DFT results

With r2SCAN+rVV10, we obtain for Ar in an interstitial position (Ar_i) in 2H-MoSe2 in P63/mmc a Bader charge of the Ar atom (defect charge 0) of -0.04 e.
With LDA, we obtain for cadmium-doped wurtzite ZnO (8.33% of cation sites) ((0001) film at -3% biaxial strain, one quasi-random Zn44Cd4O48 cell, lowest unconstrained path found for polarization reversal in 48 formula units) (remark: not checked against measurements) a switching barrier of 75.3 meV per formula unit.
Calculations on an O atom (bonded to 2 In and 2 Zn; 3.87 Å from the defect) at an O vacancy holding one H (charge +1; as H on metal; the missing O was bonded to 3 In and 2 Zn; nearest metals Zn at 1.9 Å, In at 2.1 Å, In at 2.5 Å, In at 2.7 Å and Zn at 2.7 Å) in In-Zn-O in the amorphous phase (In:Zn at. ratio 1:2) with LAK on r2SCAN geometries (remark: such values missed their lab check; a learned potential made the glass) yield a quadrupole coupling C_Q of ¹⁷O of 4.23 MHz.
With r²SCAN, we obtain for one impact of a neutral 15 eV Ar atom on bare a-InGaZnO4 (incident along the normal, aimed at a point 0.1 Å from the highest In atom, on a line that passes 1.69 Å from O at the top and 0.10 Å from In 1.2 Å below the top, slab at 0 K) (remark: not checked against measurements; one trajectory, not a mean; a learned potential made the glass) a lasting energy change (of the relaxed slab and whatever left it, at rest, over the untouched slab and the free projectile) of 0.81 eV.
Calculations on an O atom (neighbours Ga at 1.90 Å (which has 4 O), Zn at 2.10 Å (4 O), In at 2.22 Å (5 O), In at 2.26 Å (6 O); 2.76 Å from the defect) at an O vacancy (charge +2; the missing O was bonded to 2 In, 1 Ga and 1 Zn; nearest metals Zn at 2.2 Å, In at 2.3 Å, In at 2.3 Å, Ga at 2.9 Å and Ga at 3.2 Å) in amorphous In-Ga-Zn-O (In:Ga:Zn = 1:3:2) (1 eV broadening, energy scale calibrated to ZnO's measured peak) with r2SCAN with a full core hole (remark: not checked against measurements; a learned potential made the glass) yield a peak cross-section of the O K-edge absorption (1st of 3 peaks) of 1.04 Mb, a peak cross-section of the O K-edge absorption (2nd of 3 peaks) of 0.94 Mb and a peak cross-section of the O K-edge absorption (3rd of 3 peaks) of 0.49 Mb.
Calculations on a Zn atom (bonded to 4 O; 3.90 Å from the defect) at interstitial H (charge -1; as H on metal; nearest metals Zn at 1.6 Å, Ga at 2.6 Å, Zn at 2.7 Å, Zn at 3.0 Å and Ga at 3.0 Å) in amorphous Ga-Zn oxide (Ga:Zn = 1:5) with r²SCAN (remark: not checked against measurements; a learned potential made the glass; usually not the lowest form at this charge; includes a lasting rearrangement of the glass; without the cell's charged background, about 0.2 eV higher per unit of positive charge; with the core hole its sign may differ) yield an initial-state Zn 1s binding-energy shift (relative to its element's mean in the defect-free film) of -0.17 eV and an initial-state Zn 1s binding-energy shift (relative to the same atom without the defect) of -0.06 eV.
With ωB97X-D3(BJ), we obtain for the activated complex of the insertion TiI4(g) + GeH2(g) → Ti(GeH2I)I3(g) (singlet path, step 2 of 2) a Ti-I distance (bond that the reaction breaks) of 3.72 Å, a Ti-I Mayer bond order (bond that the reaction breaks) of 0.13, a Ti-Ge distance (bond that the reaction forms) of 2.51 Å, a Ti-Ge Mayer bond order (bond that the reaction forms) of 0.92, a Ge-I distance (bond that the reaction forms) of 2.51 Å and a Ge-I Mayer bond order (bond that the reaction forms) of 0.99.
Calculations on a slab model of the tetragonal HfO2 (110) surface (P42/nmc, free-standing, 8 cation layers) (indexed on a 3.6 × 3.6 × 5.2 Å cell, in-plane lattice relaxed, with areas as cut, bare) with r2SCAN+rVV10 (remark: not checked against measurements) yield an effective coordination number in cation layer 7 (counted from the face with the higher vacuum level) of 6.3 and an effective coordination number in cation layer 8 (counted from the face with the higher vacuum level) of 4.8.
Calculations on the reaction Me* + H* → CH4 (ligand's removal by adsorbed hydrogen; following CH4 → Me* + H*) on adsorbate-free Cu(111) (0.88 nm² cell) with r2SCAN+rVV10 yield a Bader charge of the reacting C atom at the transition state of -0.21 e and a Bader charge of the reacting H atom at the transition state of -0.11 e.
Calculations on P trapped at a vacancy of Ta in TaSi2 in P6222 (P next to 7 Si and 2 Ta) with r²SCAN (remark: not checked against measurements) yield a binding energy of interstitial P to the vacancy (positive if they attract, without zero-point energy) of 2.83 eV and a binding energy of interstitial P to the vacancy (positive if they attract, with zero-point energy) of 2.86 eV.
Calculations on an O atom (bonded to 3 In at 2.10 to 2.17 Å) in amorphous In2O3 (defect-free, quenched sample 7) with HSE06 on r2SCAN geometries (remark: such values missed their lab check; a learned potential made the glass) yield a quadrupole coupling C_Q of ¹⁷O of 1.97 MHz.
With RPBE ΔSCF on r2SCAN+rVV10 geometries, we obtain for an S atom (bonded to 2 H, and to Ta of the surface) of intact adsorbed H2S on clean c-TaN(100) with a distorted structure (coverage 0.65 per nm²) (remark: its lab check passed, but had no case like this; the thin slab distorts; the surface is metastable, as it has a lower form; the slab is probably too thin, so it may be 0.4 eV off; at best metastable, as a reacted form is lower) a core-level S 2p3/2 binding energy (from the Fermi level, calibrated to one measured line) of 164.39 eV.
Calculations on wurtzite AlN with Ga on 8.33% of the cation sites and Lu on 8.33% of the cation sites (stress-free, one quasi-random Al40Ga4Lu4N48 cell, uniform polarization reversal through the layered hexagonal structure) with LDA (remark: not checked against measurements) yield a switching barrier of 200.2 meV per formula unit, an energy of the reversed state relative to the start, with the dopants left in place of 2.1 meV per formula unit and a spontaneous polarization (half the charge switched along c) of 130.4 μC/cm².
Calculations on vacancy-mediated K diffusion in IrO2 in P42/mnm (on Ir's site, paired with a vacancy of Ir) with r²SCAN (remark: a structure wasn't relaxed in its final electronic state) yield a Bader charge of K (in the lowest state) of 0.83 e, a magnetic moment of K (in the lowest state) of 0.02 μB, a relaxation volume (in the lowest state) of 6.2 Å³ and a shortest K-O distance (in the lowest state) of 2.24 Å.
Calculations on an O atom (bonded to 4 Ga; to 3 Ga without the defect; 2.51 Å from the defect) at interstitial H (charge -1; as H on metal; nearest metals Ga at 1.6 Å, Ga at 1.8 Å, Ga at 3.3 Å, Ga at 3.3 Å and Ga at 3.4 Å) in amorphous Ga2O3 with LAK on r2SCAN geometries (remark: such values missed their lab check; a learned potential made the glass; usually not the lowest form at this charge) yield a quadrupole coupling C_Q of ¹⁷O of 2.61 MHz.
With HSE06, we obtain for a near-interface V_O–H defect in the o-Hf0.5Zr0.5O2(100)/a-Al2O3 stack (0.7 Å into the amorphous Al2O3 from interface 1) (remark: one site in one model) a net spin moment (charge state +1) of 0.00 μB, a length of the H atom's shortest bond, to Al (charge state +1) of 1.716 Å and an intrinsic atomic orbital (IAO) charge of the H atom (charge state +1) of -0.26 e.
Calculations on the reaction SiH3CH3* → CH3* + SiH3* on Si-terminated PtSi(011) (axes b < a < c) precovered with 4.4 PF3 per nm² (1.58 nm² cell) with harmonic transition-state theory on r2SCAN+rVV10//rev-vdW-DF2 (remark: the same calculation in rev-vdW-DF2 missed its lab check on clean surfaces' barriers; the layer rearranges into a lower form than its reference; an adsorbed state may be short-lived; counts from the reactant's rearranged layer; the search may have missed a lower arrangement of the layer) yield a log10 of the backward rate constant in s⁻¹ (300 °C, per site at unit coverages) of -10.0.
With LAK on r2SCAN geometries, we obtain for InAs (F-43m) with Tl on 1.56% of the In sites (2.8×10²⁰ cm⁻³) (periodic array of neutral dopants, at the undoped r2SCAN+rVV10 lattice, no spin-orbit coupling) (remark: not checked against measurements) a shift of the valence band edge on doping (aligned at the host's cores) of 0.009 eV, a spectral weight kept by the valence band edge of 100 %, a share of the valence band edge on Tl of 0.6 %, a shift of the conduction band edge on doping (aligned at the host's cores) of -0.025 eV, a spectral weight kept by the conduction band edge of 99 % and a share of the conduction band edge on Tl of 1.6 %.
Calculations on a C atom (in C2H5Zn; bonded to 3 H and C) of the adsorbed product of the step O-H* + ZnEt2 → O-ZnEt* + C2H6 on OH-terminated amorphous Al2O3 (7.2 OH nm⁻²) (coverage 0.90 per nm²) with r2SCAN ΔSCF on r2SCAN+rVV10 geometries (remark: not checked against measurements; one small patch, and a learned potential made the glass; the surface is metastable, as it has a lower form; the product may have lower forms) yield a core-level C 1s binding-energy shift (relative to C bonded to 3 H and C in gaseous ZnEt2) of -0.30 eV, an initial-state part of the C 1s shift (relative to C bonded to 3 H and C in gaseous ZnEt2) of 0.53 eV and a final-state (screening) part of the C 1s shift (relative to C bonded to 3 H and C in gaseous ZnEt2) of -0.83 eV.
Calculations on H loss from Co(CH2CHCH2)(CO)3* to give Co(CH2CHCH)(CO)3* and H* on the Si-terminated (111) facet of CoSi2 already carrying 8.1 Cl adatoms per nm² (1.49 nm² cell) with r2SCAN+rVV10//rev-vdW-DF2 (remark: the same calculation in rev-vdW-DF2 missed its lab check on clean surfaces' barriers; the barrier may be too high, as the path starts above the reactants' lowest state; the layer rearranges into a higher form than its reference, and a lower one may exist) yield an energy of the transition state relative to the gas-phase reactant of 1.73 eV.
Calculations on a Zn atom (bonded to 4 O; 2.66 Å from the defect) at an O vacancy holding two H (charge +2; as one H on metal and a hydroxyl; the missing O was bonded to 3 In and 1 Zn; nearest metals In at 2.2 Å, In at 2.4 Å, Zn at 2.5 Å, In at 3.1 Å and In at 3.2 Å) in amorphous In-Ga-Zn-O (In:Ga:Zn = 1:3:6) with r²SCAN (remark: such values missed their lab check; a learned potential made the glass) yield a quadrupole coupling C_Q of ⁶⁷Zn of -13.5 MHz and a field-gradient asymmetry η of 0.46.
With RPBE//r2SCAN+rVV10, we obtain for the reaction Ta-O-H* + ZnEt2 → Ta-O-ZnEt* + C2H6 (next cycle's ligand exchange; following O-H* + TaCl5 → O-TaCl4* + HCl and then O-TaCl4* + H2O → O-TaCl3(OH)* + HCl and then O-TaCl3(OH)* + H2O → O-TaCl2(OH)2* + HCl and then O-TaCl2(OH)2* + H2O → O-TaCl(OH)3* + HCl and then O-TaCl(OH)3* + H2O → O-Ta(OH)4* + HCl; the grafted Ta is bonded to one O and one OH of the surface) on α-cristobalite SiO2(101) at a hydroxyl coverage of 4.9 nm⁻² (one OH per silanol Si) (1.63 nm² cell) (remark: r2SCAN+rVV10 missed its lab check on barriers) an activation barrier (from the adsorbed state) of 0.37 eV, a transition-state energy (relative to the separated reactants) of 0.91 eV, a reverse barrier (largest rise from a minimum to a saddle) of 1.67 eV and an overall barrier (largest rise from any state to a later one, desorption included) of 0.91 eV.
With PBEsol ΔSCF on r2SCAN geometries, we obtain for a Hf atom (bonded to 6 O at 2.03 to 2.37 Å and 1 H at 2.17 Å; bonded to the added H; 3.0 Å into the amorphous HfO2 from the electrode's outer plane) at H on O's site (1.3 Å outside the electrode's outer plane) in a stack of amorphous HfO2 between W(110) electrodes with 6.2 more O per nm² (remark: atoms' shifts narrowly missed their lab check; one small model of the interface; the stack has a lower, rebuilt form; a final state screened by an electron from the metal, up to 1 eV under the poorly screened one; the oxide's binding energies are probably too high) a difference of the Hf 4f binding energy from that of gaseous HfF4 (the solid's counted from the Fermi level, and the gas's from the vacuum level) of -8.94 eV.
Calculations on a shorted capacitor of polar (Pca21) Hf0.5Zr0.5O2 (111) between Ru(0001) electrodes (6 cation planes thick, ordered alloy, hcp Ru strained to fit the film, abrupt single-domain model, polarization counted from cubic fluorite, with Ge in place of all the outermost cations at its top interface, polarized away from the top interface, at the interface that the polarization points away from) with r2SCAN+rVV10 (remark: not checked against measurements; the film reconstructed here) yield a distance from the film's outermost cations to the electrode's first plane of 2.54 Å, a buckling of the electrode's first plane of 0.23 Å, a Bader charge of the nearer half of the electrode of 3.25 e/nm², a mean Bader charge of the film's outermost O of -1.12 e and a greatest height of the film's O beyond its outermost cations of 1.38 Å.
Calculations on a free-standing (111) film of 6 cation layers cut from polar orthorhombic (Pca21) HfO2 (polar axis c, with 1 × (OH⁻ added on the positive face and H⁺ added on the negative face), doped with 1 Ti for Hf per 45 Å² cell, dopants in the outermost cation layer at the polarization's positive face) with r2SCAN+rVV10 (remark: not checked against measurements; sensitive to the arrangement of H) yield a change on doping in the vacuum-level step (polarization's positive face minus polarization's negative face) of 0.02 eV.
With TASK on r2SCAN geometries, we obtain for AlSb (space group F-43m) doped with 2.7×10²⁰ cm⁻³ O occupying 1.56% of the Sb sublattice (periodic array of neutral dopants, at the undoped r2SCAN+rVV10 lattice, site symmetry 3m, no spin-orbit coupling) (remark: not checked against measurements) a band velocity relative to the undoped band's (corrected for the array's band folding, conduction band, at the level that one electron per dopant would reach) of 0.88, a spectral weight kept by the unfolded band (conduction band, at the level that one electron per dopant would reach) of 69 %, a share of the band on O (conduction band, at the level that one electron per dopant would reach) of 0.7 % and a share of the band on the replaced atom before doping (conduction band, at the level that one electron per dopant would reach) of 0.9 %.
Calculations on a Sc–Ta defect pair (Sc_Zr–Ta_Zr) in monoclinic ZrO2 (charge +1, spin 1/2, about C1 symmetry, nucleus: O with 3 Zr at 2.06 to 2.16 Å, 2.75 Å from the atom with the most spin) with r2SCAN on HSE06 geometries yield a quadrupole coupling eQVzz/h of ¹⁷O of 0.81 MHz and a net spin on the atom (in its Voronoi cell) of 0.050 electrons.
With r²SCAN, we obtain for Cl hopping between interstitial positions in MoP in P-6m2 (on the way Cl takes a site of P and pushes that atom out, at the highest saddle for diffusion along [001], Cl next to 4 Mo and 2 P, host P displaced off the lattice sites) a shortest Cl-Mo distance of 2.25 Å, a shortest Cl-P distance of 2.32 Å and a distance of Cl from the nearest ideal P site (a vacated one) of 0.57 Å.
Calculations on palladium impurity at the (10-11)[1-210] symmetric tilt boundary in hexagonal close-packed ruthenium (substituting for Ru 2.3 Å from the boundary plane, one solute atom per 0.66 nm²) with r²SCAN (remark: this method missed its lab check) yield a segregation energy from a substitutional site in bulk Ru (negative if bound) of -0.12 eV.
Calculations on a substitutional Bi impurity at the Sn site (Bi_Sn) in rutile SnO2 (charge 0, spin 1/2, about D2h symmetry, nucleus: Sn with 6 O at 2.04 to 2.08 Å, 3.78 Å from the atom with the most spin, mean of 4 alike) with DD-PBE0 on HSE06 geometries yield a net spin on the atom (in its Voronoi cell) of 0.003 electrons.
Calculations on a regular Si-Si bond with added H and F near the interface of nitrided SiO2 on Si(001) (1.2 Å into the Si from interface 1) with HSE06 (remark: one site in one model; shallow levels aren't counted) yield a stable charge across the gap of Si of 0.00 e.
With r2SCAN molecular dynamics, we obtain for the recoil ejection of F from the surface of HF-modified H-Si(111) (originally one H on each top Si, 1.7 HF/nm² added) (kick along the outward normal to the F atom, which has 1 F-Si bond to the surface and lies 0.10 Å below the highest atom, 1.15 nm² cell at 0 K) (remark: this method missed its lab check on differences between elements' cohesive energies; may be off, as the trajectory didn't conserve energy well; from the kinematics of one elastic head-on hit from behind, so not a sputtering threshold) a minimum He ion energy to give the threshold recoil of 7.40 eV, a minimum Ne ion energy to give the threshold recoil of 4.26 eV, a minimum Ar ion energy to give the threshold recoil of 4.87 eV, a minimum Kr ion energy to give the threshold recoil of 7.06 eV, a minimum Xe ion energy to give the threshold recoil of 9.63 eV and a minimum electron energy to give the threshold recoil of 35.6 keV.